Compound & Symmetry & Functional & Static index of refraction (electronic only) & High-frequency dielectric constant & RI at 589 nm & Δn (long-wavelength limit) & Birefringence Δn at 589 nm & E$_{onset}$ (direct absorption, α = 1/μm) [eV] \\
\hline
PaCe$_3$Li$_3$S$_8$ & R$\bar{3}$m & r²SCAN shifted to the HSE06 gap & 2.34 & 5.50 & 2.19 & 0.208 & 0.040 & 1.51 \\